According to rev-vdW-DF2, NBN adsorbed on the Rh(211) surface (remark: this method missed its lab check) has a formation energy (against NH3(g), BH3(g) and H2(g)) of -1.22 eV.

According to r2SCAN+rVV10, single Au adatom on a freestanding 1T-SnSe2 monolayer has a most stable charge with Fermi level in mid gap of 1 e.

According to HSE06 + Boltzmann transport with a constant mean free path, CaAu5 (F-43m) (r2SCAN-relaxed structure) (remark: the same calculation in r2SCAN missed its lab check) has an apparent carrier density from the size of the mean Hall coefficient at 295 K of 4.98 ×10²² cm⁻³ and a Hall mobility at 295 K per nm of mean free path of 0.636 cm²/(V s).

According to RPBE ΔSCF on r2SCAN+rVV10 geometries, a W atom (in Cl4W; bonded to 4 Cl, and to 3 Ru of the surface) of the adsorbed product of the step WCl5 → WCl4* + Cl* on bare Ru(0001) (coverage 0.99 per nm²) (remark: not checked against measurements; the product may have lower forms; less sure for a transition metal in a compound) has a core-level W 4f7/2 binding-energy shift (relative to W bonded to 6 F in gaseous WF6, after adding the adsorbate-free surface's work function) of -8.16 eV.

According to DFT-r2SCAN, a bromine dopant on an oxygen site in β-Ga2O3 (4i Wyckoff site, 3 Ga neighbours, mean distance 1.91 Å) has a unpaired electrons (charge +2) of 1, a unpaired electrons (charge +1) of 0.0 and a local moment on the Br atom (charge +2, in its PAW sphere) of 0.28 μB.

At the harmonic transition-state theory on rev-vdW-DF2 level, the conversion of MoNI2* and H* to MoNI* and HI* on the mixed Mo–N termination of β-Mo2N(001) (remark: this method missed its lab check on barriers; only an estimate, as no saddle converged) shows a log10 of the forward rate constant in s⁻¹ (200 °C, per site at unit coverages) of -8.3, a log10 of the forward rate constant in s⁻¹ (300 °C, per site at unit coverages) of -4.6, a log10 of the forward rate constant in s⁻¹ (400 °C, per site at unit coverages) of -2.0 and a log10 of the backward rate constant in s⁻¹ (300 °C, per site at unit coverages) of 11.0.

At the harmonic transition-state theory on RPBE//rev-vdW-DF2 level, C5H7O2* (acac) → CH3CCHC(CH3)O* + O* on mixed Al/Rh-terminated RhAl(110) (acac: acetylacetonate) shows a log10 of the forward rate constant in s⁻¹ (200 °C) of 8.2, a log10 of the forward rate constant in s⁻¹ (300 °C) of 9.0, a log10 of the forward rate constant in s⁻¹ (400 °C) of 9.5 and a log10 of the backward rate constant in s⁻¹ (300 °C, per site at unit coverages) of 6.5.

According to ωB97M-V without VV10//ωB97X-D3(BJ), gaseous RuS2 (name: ruthenium disulfide) (remark: a ground state's spin is unsure) has a dipole moment of 1.92 D.

At the DFT-HSE06 level, a Ga dangling bond back-bonded to three N atoms near the interface of SiO2 on the polar faces of Al0.25Ga0.75N (0.6 Å from interface 1 on the Al0.25Ga0.75N side, metal-face Al0.25Ga0.75N(0001) in contact with SiO2) (remark: one site in one model; one charge is only metastable; this method failed its lab check on Si and SiC; includes rebonding) shows a vertical level above valence band of Al0.25Ga0.75N (charge -1 to 0) of 2.52 eV, a relaxation energy after the vertical transition (charge -1 to 0) of 1.22 eV and a mass-weighted displacement ΔQ between the charge states (0/-1) of 7.8 amu^½ Å.

According to PBE0-D3(BJ), the gas-phase reaction Sn(OEt)4 → SnH(OEt)3 + MeCHO (remark: not checked against measurements) has a reaction enthalpy at 298 K of 90.8 kJ/mol and a reaction entropy at 298 K and 1 bar of 183 J/(mol K).

At the HSE06 on r2SCAN geometries level, an O atom (bonded to 2 In and 2 Zn; 3.68 Å from the defect) at an O vacancy holding one H (charge +1; as H on metal; the missing O was bonded to 2 In, 1 Ga and 1 Zn; nearest metals Zn at 2.1 Å, Ga at 2.2 Å, In at 2.6 Å, In at 2.7 Å and Ga at 3.3 Å) in reduced-density amorphous InGaZnO4 (ρ = 4.75 g cm⁻³) (remark: such values missed their lab check; a learned potential made the glass) shows a quadrupole coupling C_Q of ¹⁷O of 2.49 MHz.

According to DFT-HSE06, a tungsten interstitial in ordered In0.125Al0.875N (Cm) (atomically ordered alloy) (remark: a lower state may be missing; spin-orbit coupling matters here, and is left out; less sure for a partly filled d or f shell; a charge may not be stable; an unsure finite-size correction; the host's gap may be too narrow; this method missed its lab check) has a transition level above valence band (+6/+5) of 0.00 eV and a transition level below conduction band (+6/+5) of 4.55 eV.